Simulation summary

Ir on Ta's site in Ta3N5 (Cmcm) (on the 8f site with 6 N neighbours at a mean 2.09 Å) was studied in DD-RSH-CAM, where its minimum stable charge q_min equals -2 e.

A Pt_Hf center in ordered Hf0.5Zr0.5O2 (P2_1, monoclinic) (alloy with an ordered atomic arrangement) was studied in DD-RSH-CAM, where its minimum stable charge q_min equals -4 e.

A Ru_i center in rutile MgF2 was studied in DD-RSH-CAM (remark: a lower state may be missing; a further charge may be stable; this method missed its lab check), where its minimum stable charge q_min equals -2 e.